DFT-r2SCAN predicts that L12 Fe₃Ga has a bulk modulus B of 170 GPa.